Relaxed structures from a DFT study of Mo substituting for Si at the (113) twin boundary in C54 TiSi2

They can include metastable forms and reference structures, such as a clean host or a free molecule. Learned potentials proposed many of the starting structures, and made any amorphous part.

A periodic cell (MoSi95Ti48), relaxed in r2SCAN with the first 20 atoms held:
144
Lattice="9.5151 0 0 3.6002 7.5218 0 0 0 28.5201" pbc="T T T"
Si 4.846 6.03 0.62
Si 9.604 6.03 0.62
Si 2.332 2.714 0.798
Si 7.089 2.714 0.798
Si 7.17 7.119 0.988
Si 11.927 7.119 0.988
Ti 4.736 3.611 1.325
Ti 9.494 3.611 1.325
Ti 1.089 0.76 1.959
Ti 5.847 0.76 1.959
Si 5.851 3.106 26.731
Si 10.609 3.106 26.731
Si 4.641 5.986 26.879
Si 9.398 5.986 26.879
Ti 3.598 1.864 27.319
Ti 8.355 1.864 27.319
Si 1.187 0.91 28.019
Si 5.945 0.91 28.019
Ti 2.397 4.916 28.019
Ti 7.155 4.916 28.019
Si 2.348 4.866 2.131
Si 7.107 4.865 2.132
Si 3.524 1.888 2.758
Si 8.281 1.891 2.761
Si 4.792 5.92 3.013
Si 9.551 5.918 3.014
Si 5.931 3.066 3.505
Si 10.688 3.067 3.504
Ti 7.14 7.047 3.666
Ti 11.897 7.047 3.666
Ti 3.534 4.151 4.297
Ti 8.292 4.151 4.303
Si 1.127 0.712 4.49
Si 5.885 0.708 4.492
Si 5.932 5.308 5.119
Si 10.687 5.307 5.121
Si 3.577 1.802 5.262
Si 8.335 1.801 5.268
Si 3.602 6.417 5.829
Si 8.359 6.412 5.837
Ti 5.936 2.941 6.043
Ti 10.695 2.94 6.042
Ti 2.354 0.041 6.621
Ti 7.113 0.034 6.622
Si 3.534 4.102 6.835
Si 8.3 4.095 6.847
Si 4.71 1.182 7.411
Si 9.471 1.186 7.427
Si 5.983 5.206 7.607
Si 10.741 5.191 7.619
Si 2.407 2.299 8.17
Si 7.167 2.29 8.16
Ti 3.572 6.351 8.366
Ti 8.336 6.35 8.386
Ti 4.766 3.429 8.959
Ti 9.52 3.426 8.997
Si 5.933 7.516 9.161
Si 10.689 7.499 9.164
Si 2.37 4.585 9.799
Si 7.123 4.592 9.789
Si 4.796 1.076 9.931
Si 9.553 1.051 9.947
Si 4.815 5.709 10.447
Si 9.578 5.692 10.514
Ti 2.37 2.216 10.719
Ti 7.134 2.251 10.689
Ti 7.19 6.81 11.284
Ti 11.895 6.804 11.305
Si 4.74 3.389 11.505
Si 9.507 3.423 11.572
Si 5.971 0.477 12.08
Si 1.215 0.42 12.214
Si 2.509 4.397 12.44
Si 7.288 4.439 12.432
Si 8.426 1.5 12.622
Si 3.726 1.518 12.661
Ti 4.833 5.544 12.916
Ti 9.539 5.685 13.063
Ti 5.986 2.639 13.731
Ti 10.716 2.58 13.749
Si 12.114 6.562 13.77
Si 7.14 6.691 13.751
Si 8.596 1.445 14.919
Si 3.241 1.472 14.943
Mo 4.847 7.245 14.934
Si 6.026 4.855 15.031
Si 10.769 4.811 15.077
Si 5.976 0.451 15.265
Ti 3.626 3.976 15.527
Ti 8.368 3.914 15.586
Ti 7.306 6.774 16.27
Ti 11.926 6.781 16.295
Si 1.241 2.585 16.36
Si 5.997 2.671 16.369
Si 9.586 5.613 17.053
Si 4.809 5.687 17.055
Si 3.599 1.613 17.295
Si 8.275 1.627 17.278
Si 2.417 4.466 17.757
Si 7.151 4.478 17.762
Ti 1.21 0.504 17.994
Ti 5.974 0.47 17.951
Ti 4.827 3.395 18.562
Ti 9.583 3.361 18.568
Si 7.222 6.812 18.789
Si 11.989 6.809 18.799
Si 2.436 2.227 19.4
Si 7.171 2.212 19.4
Si 9.534 5.712 19.543
Si 4.772 5.738 19.55
Si 4.758 1.103 20.115
Si 9.512 1.109 20.131
Ti 2.422 4.581 20.323
Ti 7.171 4.574 20.316
Ti 5.999 7.49 20.912
Ti 10.753 7.479 20.914
Si 4.813 3.417 21.116
Si 9.571 3.42 21.117
Si 3.644 6.333 21.707
Si 8.402 6.326 21.696
Si 2.373 2.323 21.894
Si 7.133 2.316 21.895
Si 5.954 5.215 22.445
Si 10.71 5.214 22.45
Ti 4.78 1.161 22.656
Ti 9.537 1.162 22.665
Ti 3.598 4.076 23.266
Ti 8.354 4.074 23.265
Si 2.429 0.001 23.449
Si 7.185 0 23.45
Si 5.999 2.907 24.073
Si 10.756 2.91 24.075
Si 3.571 6.439 24.215
Si 8.328 6.441 24.21
Si 3.55 1.805 24.784
Si 8.306 1.805 24.787
Ti 6.001 5.255 24.98
Ti 10.757 5.255 24.981
Ti 1.199 0.702 25.589
Ti 5.956 0.701 25.589
Si 3.614 4.061 25.833
Si 8.372 4.062 25.833
Si 7.153 7.059 26.376
Si 11.91 7.059 26.379

A periodic cell (MoSi95Ti48), relaxed in r2SCAN with the first 20 atoms held:
144
Lattice="9.5151 0 0 3.6002 7.5218 0 0 0 28.5201" pbc="T T T"
Si 4.846 6.03 0.62
Si 9.604 6.03 0.62
Si 2.332 2.714 0.798
Si 7.089 2.714 0.798
Si 7.17 7.119 0.988
Si 11.927 7.119 0.988
Ti 4.736 3.611 1.325
Ti 9.494 3.611 1.325
Ti 1.089 0.76 1.959
Ti 5.847 0.76 1.959
Si 5.851 3.106 26.731
Si 10.609 3.106 26.731
Si 4.641 5.986 26.879
Si 9.398 5.986 26.879
Ti 3.598 1.864 27.319
Ti 8.355 1.864 27.319
Si 1.187 0.91 28.019
Si 5.945 0.91 28.019
Ti 2.397 4.916 28.019
Ti 7.155 4.916 28.019
Si 2.342 4.87 2.135
Si 7.1 4.871 2.132
Si 3.52 1.907 2.768
Si 8.278 1.906 2.768
Si 4.783 5.932 3.017
Si 9.542 5.932 3.017
Si 5.917 3.087 3.513
Si 10.674 3.086 3.517
Ti 7.129 7.067 3.667
Ti 11.887 7.065 3.671
Ti 3.517 4.179 4.314
Ti 8.275 4.182 4.311
Si 1.113 0.735 4.499
Si 5.871 0.737 4.496
Si 5.913 5.347 5.131
Si 10.668 5.343 5.134
Si 3.555 1.833 5.278
Si 8.314 1.836 5.276
Si 8.331 6.461 5.848
Si 3.575 6.457 5.853
Ti 5.912 2.984 6.053
Ti 10.672 2.979 6.061
Ti 2.323 0.091 6.649
Ti 7.082 0.087 6.641
Si 3.506 4.144 6.859
Si 8.271 4.151 6.851
Si 4.68 1.245 7.438
Si 9.435 1.242 7.444
Si 5.945 5.257 7.622
Si 10.708 5.253 7.632
Si 2.367 2.356 8.214
Si 7.129 2.362 8.18
Ti 3.538 6.41 8.4
Ti 8.299 6.416 8.391
Ti 4.724 3.504 8.997
Ti 9.476 3.506 9.005
Si 2.298 0.045 9.196
Si 7.046 0.063 9.185
Si 2.305 4.658 9.823
Si 7.08 4.677 9.79
Si 4.737 1.146 9.956
Si 9.513 1.145 9.963
Si 4.76 5.774 10.533
Si 9.519 5.794 10.526
Ti 7.063 2.334 10.705
Ti 2.346 2.301 10.78
Ti 7.115 6.927 11.345
Ti 11.869 6.886 11.319
Si 4.705 3.489 11.56
Si 9.445 3.528 11.574
Si 5.864 0.569 12.12
Si 1.145 0.538 12.182
Si 7.136 4.548 12.342
Si 2.477 4.475 12.461
Si 8.409 1.607 12.601
Si 3.591 1.797 12.955
Ti 4.712 5.714 13.056
Ti 9.398 5.759 13.06
Ti 5.991 2.694 13.716
Ti 10.638 2.728 13.738
Si 11.85 6.656 13.735
Si 6.975 6.943 13.824
Si 8.329 1.478 14.871
Si 6.147 4.877 14.944
Si 1.23 0.336 14.991
Si 10.702 4.911 15.023
Si 5.924 0.312 15.057
Ti 3.594 4.069 15.294
Mo 3.56 1.53 15.429
Ti 8.419 3.847 15.659
Ti 12.127 6.771 16.19
Si 6 2.628 16.318
Ti 7.371 6.596 16.302
Si 1.415 2.719 16.353
Si 4.913 5.55 16.977
Si 9.674 5.574 17.062
Si 8.34 1.584 17.242
Si 2.519 4.453 17.734
Si 3.626 1.238 17.83
Si 7.193 4.356 17.787
Ti 1.263 0.427 17.867
Ti 6.01 0.427 17.881
Ti 4.847 3.311 18.546
Ti 9.64 3.317 18.535
Si 12.012 6.774 18.727
Si 7.29 6.6 18.846
Si 7.229 2.146 19.383
Si 2.321 2.219 19.463
Si 4.806 5.671 19.52
Si 9.589 5.654 19.554
Si 4.83 1.04 20.13
Si 9.545 1.045 20.091
Ti 7.206 4.509 20.336
Ti 2.459 4.559 20.308
Ti 6.042 7.429 20.914
Ti 10.803 7.432 20.893
Si 4.841 3.372 21.102
Si 9.611 3.369 21.108
Si 3.69 6.293 21.691
Si 8.444 6.279 21.715
Si 2.408 2.268 21.918
Si 7.145 2.27 21.89
Si 5.972 5.183 22.447
Si 10.74 5.178 22.444
Ti 9.558 1.131 22.647
Ti 4.798 1.125 22.658
Ti 3.622 4.045 23.256
Ti 8.378 4.041 23.254
Si 10.808 7.491 23.444
Si 6.047 7.489 23.452
Si 6.019 2.882 24.073
Si 10.771 2.887 24.078
Si 3.586 6.417 24.207
Si 8.345 6.409 24.216
Si 3.564 1.786 24.782
Si 8.321 1.786 24.777
Ti 6.01 5.234 24.983
Ti 10.769 5.239 24.982
Ti 1.21 0.688 25.587
Ti 5.968 0.688 25.584
Si 3.623 4.052 25.829
Si 8.383 4.051 25.828
Si 7.158 7.052 26.375
Si 11.917 7.053 26.373

A periodic cell (MoSi95Ti48), relaxed in r2SCAN with the first 20 atoms held:
144
Lattice="9.5151 0 0 3.6002 7.5218 0 0 0 28.5201" pbc="T T T"
Si 4.846 6.03 0.62
Si 9.604 6.03 0.62
Si 2.332 2.714 0.798
Si 7.089 2.714 0.798
Si 7.17 7.119 0.988
Si 11.927 7.119 0.988
Ti 4.736 3.611 1.325
Ti 9.494 3.611 1.325
Ti 1.089 0.76 1.959
Ti 5.847 0.76 1.959
Si 5.851 3.106 26.731
Si 10.609 3.106 26.731
Si 4.641 5.986 26.879
Si 9.398 5.986 26.879
Ti 3.598 1.864 27.319
Ti 8.355 1.864 27.319
Si 1.187 0.91 28.019
Si 5.945 0.91 28.019
Ti 2.397 4.916 28.019
Ti 7.155 4.916 28.019
Si 2.342 4.866 2.136
Si 7.093 4.867 2.134
Si 3.516 1.895 2.766
Si 8.274 1.892 2.756
Si 4.78 5.916 3.015
Si 9.534 5.925 3.014
Si 5.917 3.07 3.517
Si 10.676 3.067 3.513
Ti 7.122 7.05 3.672
Ti 11.882 7.051 3.67
Ti 3.515 4.157 4.317
Ti 8.27 4.162 4.304
Si 1.104 0.712 4.501
Si 5.857 0.716 4.496
Si 5.902 5.313 5.131
Si 10.662 5.319 5.121
Si 3.555 1.804 5.28
Si 8.296 1.806 5.257
Si 3.574 6.416 5.839
Si 8.332 6.425 5.847
Ti 5.906 2.949 6.067
Ti 10.663 2.953 6.053
Ti 7.064 0.064 6.643
Ti 2.322 0.043 6.655
Si 8.243 4.109 6.833
Si 3.508 4.098 6.877
Si 9.415 1.183 7.384
Si 4.665 1.229 7.466
Si 5.92 5.196 7.638
Si 10.691 5.223 7.606
Si 2.374 2.292 8.178
Si 7.112 2.307 8.223
Ti 3.533 6.354 8.379
Ti 8.278 6.391 8.402
Ti 9.485 3.435 8.927
Ti 4.705 3.472 9.096
Si 7.035 0.017 9.172
Si 5.902 7.5 9.221
Si 7.182 4.523 9.681
Si 2.326 4.581 9.771
Si 9.493 1.034 9.858
Si 4.741 1.117 10.033
Si 9.505 5.804 10.505
Si 4.652 5.92 10.571
Ti 2.194 2.175 10.712
Ti 7.197 2.189 10.849
Ti 11.794 6.798 11.291
Si 9.696 3.58 11.369
Ti 7.18 6.765 11.358
Si 5.852 4.181 11.601
Si 9.5 1.09 12.326
Mo 4.116 2.381 12.32
Si 2.575 4.433 12.274
Si 5.922 0.49 12.367
Si 2.318 0.625 12.987
Ti 9.644 5.607 13.021
Si 8.25 3.296 13.07
Ti 4.77 5.83 13.196
Si 7.279 5.471 13.614
Ti 10.756 2.776 13.775
Si 11.882 6.663 13.758
Ti 6.049 2.765 13.925
Si 3.819 1.497 14.737
Si 8.48 1.489 14.733
Si 6.024 0.362 15.126
Si 10.861 4.89 15.118
Si 1.353 0.34 15.278
Si 5.942 4.85 15.333
Ti 3.678 3.868 15.619
Ti 8.436 3.896 15.613
Ti 7.359 6.777 16.151
Ti 12.133 6.779 16.22
Si 1.343 2.659 16.38
Si 6.098 2.626 16.476
Si 9.643 5.641 17.03
Si 3.619 1.636 17.192
Si 8.382 1.623 17.192
Si 4.786 5.64 17.159
Si 2.468 4.459 17.784
Si 7.231 4.471 17.785
Ti 1.279 0.489 17.932
Ti 6.043 0.463 17.909
Ti 4.87 3.371 18.594
Ti 9.634 3.363 18.555
Si 7.268 6.818 18.724
Si 12.031 6.823 18.75
Si 2.511 2.206 19.379
Si 7.259 2.203 19.375
Si 9.585 5.716 19.534
Si 4.842 5.708 19.594
Si 4.816 1.096 20.09
Si 9.573 1.104 20.102
Ti 2.463 4.576 20.321
Ti 7.222 4.574 20.314
Ti 6.062 7.479 20.895
Ti 10.812 7.474 20.89
Si 4.86 3.406 21.126
Si 9.616 3.413 21.108
Si 3.678 6.334 21.7
Si 8.45 6.324 21.687
Si 2.406 2.315 21.88
Si 7.165 2.312 21.877
Si 5.993 5.213 22.443
Si 10.746 5.211 22.443
Ti 4.81 1.154 22.648
Ti 9.568 1.16 22.652
Ti 3.63 4.072 23.262
Ti 8.388 4.069 23.258
Si 2.454 -0.001 23.441
Si 7.212 0 23.439
Si 6.028 2.903 24.068
Si 10.786 2.906 24.068
Si 3.593 6.437 24.21
Si 8.349 6.436 24.204
Si 3.574 1.801 24.779
Si 8.331 1.801 24.78
Ti 6.012 5.254 24.977
Ti 10.769 5.255 24.977
Ti 1.218 0.699 25.585
Ti 5.976 0.698 25.584
Si 3.622 4.06 25.83
Si 8.379 4.06 25.829
Si 7.163 7.059 26.371
Si 11.922 7.059 26.372

A periodic cell (MoSi95Ti48), relaxed in r2SCAN with the first 20 atoms held:
144
Lattice="9.5151 0 0 3.6002 7.5218 0 0 0 28.5201" pbc="T T T"
Si 4.846 6.03 0.62
Si 9.604 6.03 0.62
Si 2.332 2.714 0.798
Si 7.089 2.714 0.798
Si 7.17 7.119 0.988
Si 11.927 7.119 0.988
Ti 4.736 3.611 1.325
Ti 9.494 3.611 1.325
Ti 1.089 0.76 1.959
Ti 5.847 0.76 1.959
Si 5.851 3.106 26.731
Si 10.609 3.106 26.731
Si 4.641 5.986 26.879
Si 9.398 5.986 26.879
Ti 3.598 1.864 27.319
Ti 8.355 1.864 27.319
Si 1.187 0.91 28.019
Si 5.945 0.91 28.019
Ti 2.397 4.916 28.019
Ti 7.155 4.916 28.019
Si 2.344 4.867 2.131
Si 7.101 4.867 2.129
Si 3.522 1.893 2.76
Si 8.279 1.893 2.759
Si 4.785 5.922 3.013
Si 9.543 5.923 3.012
Si 5.923 3.072 3.504
Si 10.681 3.07 3.506
Ti 7.132 7.052 3.665
Ti 11.889 7.052 3.665
Ti 3.525 4.158 4.302
Ti 8.283 4.16 4.299
Si 1.117 0.716 4.491
Si 5.874 0.718 4.49
Si 5.921 5.317 5.119
Si 10.676 5.316 5.121
Si 3.563 1.808 5.265
Si 8.32 1.812 5.263
Si 3.589 6.422 5.833
Si 8.345 6.428 5.834
Ti 10.681 2.95 6.043
Ti 5.92 2.952 6.041
Ti 7.096 0.05 6.619
Ti 2.337 0.051 6.626
Si 3.521 4.105 6.844
Si 8.28 4.116 6.839
Si 4.691 1.2 7.423
Si 9.45 1.198 7.41
Si 5.964 5.213 7.613
Si 10.719 5.213 7.614
Si 2.388 2.306 8.181
Si 7.15 2.314 8.156
Ti 3.551 6.367 8.374
Ti 8.309 6.367 8.376
Ti 4.747 3.438 8.973
Ti 9.499 3.448 8.982
Si 7.048 0.011 9.151
Si 5.905 7.519 9.168
Si 2.348 4.59 9.784
Si 7.096 4.619 9.798
Si 4.774 1.073 9.947
Si 9.5 1.091 9.928
Si 4.79 5.695 10.474
Si 9.552 5.714 10.495
Ti 2.325 2.253 10.734
Ti 7.085 2.274 10.686
Ti 7.127 6.829 11.319
Ti 11.88 6.822 11.265
Si 4.674 3.437 11.541
Si 9.493 3.438 11.551
Si 1.113 0.4 12.062
Si 6.01 0.475 12.188
Si 7.3 4.43 12.427
Si 3.707 1.514 12.634
Si 8.38 1.572 12.623
Si 2.478 4.479 12.578
Ti 4.846 5.592 13.003
Ti 9.564 5.632 13.024
Ti 5.939 2.666 13.745
Ti 10.69 2.573 13.756
Si 7.25 6.621 13.758
Mo 12.187 6.818 13.848
Si 3.423 1.481 14.887
Si 8.245 1.565 14.933
Si 6.111 0.196 15.022
Si 10.865 4.888 15.012
Si 6.074 4.844 15.08
Si 1.15 0.267 15.314
Ti 3.646 3.935 15.572
Ti 8.442 3.936 15.562
Ti 7.321 6.768 16.228
Si 6.002 2.633 16.355
Si 10.765 2.648 16.393
Ti 12.037 6.78 16.394
Si 9.652 5.606 17.049
Si 4.87 5.618 17.053
Si 3.593 1.589 17.272
Si 8.359 1.625 17.329
Si 2.447 4.44 17.786
Si 7.212 4.435 17.762
Ti 6.012 0.456 17.914
Ti 1.23 0.466 17.959
Ti 4.856 3.347 18.573
Ti 9.614 3.371 18.595
Si 7.25 6.792 18.761
Si 12.012 6.803 18.854
Si 2.464 2.194 19.398
Si 7.2 2.196 19.41
Si 4.816 5.693 19.547
Si 9.56 5.718 19.551
Si 4.787 1.082 20.102
Si 9.541 1.103 20.137
Ti 2.446 4.556 20.338
Ti 7.203 4.563 20.32
Ti 6.03 7.463 20.907
Ti 10.78 7.473 20.934
Si 4.842 3.398 21.119
Si 9.597 3.412 21.134
Si 3.671 6.321 21.704
Si 8.428 6.316 21.7
Si 2.395 2.3 21.894
Si 7.156 2.308 21.903
Si 5.975 5.202 22.447
Si 10.73 5.209 22.457
Ti 4.799 1.147 22.658
Ti 9.555 1.15 22.67
Ti 3.615 4.064 23.264
Ti 8.371 4.069 23.271
Si 6.045 7.511 23.448
Si 10.802 7.515 23.464
Si 6.011 2.901 24.076
Si 10.773 2.902 24.076
Si 3.586 6.429 24.215
Si 8.341 6.433 24.216
Si 3.562 1.796 24.782
Si 8.319 1.801 24.789
Ti 6.009 5.249 24.983
Ti 10.767 5.248 24.988
Ti 1.209 0.697 25.588
Ti 5.964 0.698 25.591
Si 3.62 4.058 25.833
Si 8.376 4.059 25.836
Si 7.159 7.057 26.377
Si 11.915 7.058 26.378

A periodic cell (MoSi95Ti48), relaxed in r2SCAN with the first 20 atoms held:
144
Lattice="9.5151 0 0 3.6002 7.5218 0 0 0 28.5201" pbc="T T T"
Si 4.846 6.03 0.62
Si 9.604 6.03 0.62
Si 2.332 2.714 0.798
Si 7.089 2.714 0.798
Si 7.17 7.119 0.988
Si 11.927 7.119 0.988
Ti 4.736 3.611 1.325
Ti 9.494 3.611 1.325
Ti 1.089 0.76 1.959
Ti 5.847 0.76 1.959
Si 5.851 3.106 26.731
Si 10.609 3.106 26.731
Si 4.641 5.986 26.879
Si 9.398 5.986 26.879
Ti 3.598 1.864 27.319
Ti 8.355 1.864 27.319
Si 1.187 0.91 28.019
Si 5.945 0.91 28.019
Ti 2.397 4.916 28.019
Ti 7.155 4.916 28.019
Si 2.349 4.866 2.129
Si 7.106 4.866 2.128
Si 3.525 1.887 2.756
Si 8.283 1.889 2.755
Si 4.793 5.92 3.011
Si 9.551 5.921 3.011
Si 5.932 3.066 3.501
Si 10.69 3.067 3.5
Ti 7.141 7.046 3.663
Ti 11.899 7.048 3.663
Ti 3.538 4.151 4.294
Ti 8.294 4.152 4.292
Si 1.13 0.711 4.488
Si 5.886 0.71 4.487
Si 5.934 5.307 5.116
Si 10.692 5.307 5.112
Si 3.578 1.801 5.258
Si 8.334 1.804 5.255
Si 3.605 6.415 5.825
Si 8.362 6.415 5.829
Ti 5.938 2.941 6.037
Ti 10.698 2.943 6.034
Ti 2.358 0.036 6.617
Ti 7.115 0.038 6.611
Si 3.543 4.103 6.835
Si 8.299 4.1 6.829
Si 4.712 1.179 7.407
Si 9.473 1.181 7.397
Si 5.99 5.198 7.607
Si 10.747 5.204 7.601
Si 2.415 2.294 8.149
Si 7.171 2.292 8.15
Ti 8.341 6.349 8.373
Ti 3.583 6.353 8.364
Ti 4.771 3.422 8.971
Ti 9.525 3.437 8.954
Si 5.939 7.507 9.162
Si 10.693 7.504 9.154
Si 2.371 4.6 9.77
Si 7.134 4.589 9.776
Si 4.8 1.052 9.927
Si 9.538 1.067 9.889
Si 4.826 5.682 10.47
Si 9.579 5.704 10.502
Ti 2.366 2.245 10.674
Ti 7.125 2.244 10.679
Ti 7.173 6.774 11.305
Ti 11.924 6.802 11.294
Si 4.757 3.401 11.532
Si 9.489 3.441 11.489
Si 1.209 0.427 12.067
Si 5.966 0.437 12.1
Si 2.546 4.414 12.377
Si 7.318 4.376 12.502
Si 3.717 1.471 12.571
Si 8.485 1.49 12.569
Ti 4.822 5.605 12.983
Ti 9.595 5.621 13.068
Ti 10.704 2.62 13.55
Ti 5.944 2.6 13.763
Si 12.004 6.488 13.764
Si 7.234 6.564 13.769
Si 1.201 0.073 14.619
Si 3.542 1.513 14.849
Si 8.352 1.513 14.859
Si 5.972 4.83 15.097
Si 10.759 4.646 15.207
Si 5.97 0.398 15.277
Ti 8.333 3.97 15.521
Ti 3.628 3.931 15.595
Mo 1.225 2.048 16.065
Ti 12.033 6.773 16.232
Ti 7.19 6.82 16.259
Si 6.042 2.653 16.395
Si 9.556 5.65 17.037
Si 4.814 5.613 17.091
Si 8.357 1.629 17.276
Si 3.522 1.667 17.308
Si 2.342 4.311 17.736
Si 7.192 4.47 17.773
Ti 5.968 0.488 17.935
Ti 1.23 0.447 18.071
Ti 4.843 3.366 18.579
Ti 9.578 3.374 18.6
Si 7.236 6.81 18.791
Si 11.991 6.785 18.781
Si 2.422 2.232 19.432
Si 7.207 2.209 19.399
Si 9.543 5.724 19.548
Si 4.763 5.683 19.591
Si 4.773 1.091 20.126
Si 9.473 1.105 20.144
Ti 2.411 4.582 20.327
Ti 7.187 4.569 20.325
Ti 5.998 7.475 20.912
Ti 10.763 7.478 20.917
Si 4.815 3.408 21.127
Si 9.576 3.416 21.139
Si 3.636 6.327 21.718
Si 8.407 6.328 21.701
Si 2.378 2.313 21.91
Si 7.129 2.313 21.904
Si 5.951 5.211 22.448
Si 10.71 5.214 22.454
Ti 4.781 1.155 22.665
Ti 9.538 1.159 22.676
Ti 3.597 4.072 23.273
Ti 8.351 4.075 23.272
Si 6.031 7.519 23.454
Si 10.787 7.52 23.457
Si 5.996 2.905 24.078
Si 10.754 2.91 24.082
Si 3.572 6.436 24.222
Si 8.33 6.439 24.215
Si 3.549 1.801 24.788
Si 8.305 1.802 24.792
Ti 6.002 5.253 24.983
Ti 10.758 5.255 24.986
Ti 1.198 0.701 25.591
Ti 5.955 0.7 25.591
Si 3.615 4.061 25.836
Si 8.372 4.061 25.836
Si 7.153 7.058 26.379
Si 11.909 7.058 26.384

A periodic cell (MoSi95Ti48), relaxed in r2SCAN with the first 20 atoms held:
144
Lattice="9.5151 0 0 3.6002 7.5218 0 0 0 28.5201" pbc="T T T"
Si 4.846 6.03 0.62
Si 9.604 6.03 0.62
Si 2.332 2.714 0.798
Si 7.089 2.714 0.798
Si 7.17 7.119 0.988
Si 11.927 7.119 0.988
Ti 4.736 3.611 1.325
Ti 9.494 3.611 1.325
Ti 1.089 0.76 1.959
Ti 5.847 0.76 1.959
Si 5.851 3.106 26.731
Si 10.609 3.106 26.731
Si 4.641 5.986 26.879
Si 9.398 5.986 26.879
Ti 3.598 1.864 27.319
Ti 8.355 1.864 27.319
Si 1.187 0.91 28.019
Si 5.945 0.91 28.019
Ti 2.397 4.916 28.019
Ti 7.155 4.916 28.019
Si 2.361 4.862 2.131
Si 7.12 4.86 2.134
Si 3.53 1.877 2.756
Si 8.288 1.88 2.758
Si 4.817 5.912 3.011
Si 9.575 5.911 3.014
Si 5.954 3.05 3.505
Si 10.71 3.057 3.501
Ti 7.171 7.032 3.67
Ti 11.927 7.034 3.665
Ti 3.563 4.133 4.29
Ti 8.322 4.133 4.297
Si 1.167 0.697 4.489
Si 5.924 0.689 4.497
Si 5.969 5.276 5.102
Si 10.723 5.285 5.117
Si 3.63 1.779 5.254
Si 8.381 1.777 5.259
Si 3.655 6.389 5.809
Si 8.409 6.379 5.834
Ti 10.749 2.916 6.044
Ti 5.994 2.91 6.057
Ti 2.412 0.012 6.614
Ti 7.169 0.013 6.631
Si 3.591 4.066 6.827
Si 8.358 4.058 6.845
Si 4.76 1.148 7.413
Si 9.532 1.146 7.4
Si 6.04 5.182 7.587
Si 10.826 5.164 7.615
Si 7.246 2.235 8.2
Si 2.485 2.258 8.177
Ti 3.653 6.301 8.344
Ti 8.436 6.309 8.382
Ti 4.849 3.37 8.921
Ti 9.615 3.388 8.96
Si 6.063 7.479 9.166
Si 10.825 7.459 9.184
Si 7.191 4.516 9.663
Si 2.491 4.48 9.793
Si 4.915 0.988 9.941
Si 9.62 0.994 9.884
Si 4.929 5.746 10.358
Si 9.754 5.641 10.469
Ti 2.351 2.064 10.775
Ti 7.241 2.266 10.813
Ti 7.4 6.604 11.278
Ti 12.069 6.698 11.333
Si 4.606 3.136 11.404
Si 9.616 3.413 11.489
Si 6.146 0.41 12.152
Si 9.435 1.161 12.466
Si 3.942 1.257 12.55
Si 2.727 4.315 12.455
Ti 5.279 5.096 12.641
Si 7.775 3.966 12.872
Ti 9.924 5.579 13.001
Mo 5.634 7.512 13.412
Ti 5.825 2.619 13.81
Ti 10.693 2.774 13.848
Si 7.691 6.186 13.867
Si 3.292 6.324 13.917
Si 8.179 1.62 14.621
Si 3.533 1.559 14.817
Si 5.838 4.987 15.043
Si 5.923 0.374 15.185
Si 10.665 4.886 15.249
Si 0.921 0.492 15.482
Ti 3.509 3.96 15.548
Ti 8.252 3.99 15.563
Ti 7.057 6.875 16.234
Ti 11.804 6.868 16.211
Si 5.894 2.738 16.389
Si 10.666 2.735 16.454
Si 4.665 5.713 17.024
Si 9.373 5.721 17.07
Si 3.459 1.672 17.246
Si 8.201 1.723 17.151
Si 7.027 4.549 17.757
Si 2.313 4.551 17.767
Ti 5.872 0.538 17.925
Ti 1.099 0.537 17.991
Ti 4.707 3.43 18.561
Ti 9.457 3.424 18.578
Si 7.123 6.877 18.766
Si 11.87 6.883 18.751
Si 2.339 2.27 19.389
Si 7.107 2.258 19.353
Si 4.676 5.774 19.538
Si 9.451 5.768 19.537
Si 4.671 1.149 20.098
Si 9.409 1.158 20.121
Ti 2.332 4.624 20.309
Ti 7.088 4.618 20.303
Ti 2.316 0.003 20.9
Ti 10.673 7.521 20.897
Si 4.738 3.458 21.105
Si 9.498 3.458 21.116
Si 3.566 6.364 21.692
Si 8.322 6.363 21.689
Si 2.306 2.356 21.884
Si 7.064 2.358 21.87
Si 5.886 5.245 22.438
Si 10.645 5.249 22.442
Ti 4.721 1.19 22.644
Ti 9.479 1.192 22.654
Ti 3.541 4.099 23.264
Ti 8.295 4.099 23.264
Si 2.379 0.026 23.439
Si 7.136 0.029 23.437
Si 5.953 2.922 24.063
Si 10.708 2.925 24.069
Si 3.534 6.463 24.204
Si 8.292 6.465 24.201
Si 3.511 1.819 24.784
Si 8.267 1.82 24.787
Ti 5.974 5.269 24.968
Ti 10.731 5.271 24.969
Ti 1.167 0.712 25.587
Ti 5.923 0.713 25.587
Si 3.597 4.071 25.829
Si 8.354 4.073 25.831
Si 7.136 7.062 26.373
Si 11.894 7.062 26.374
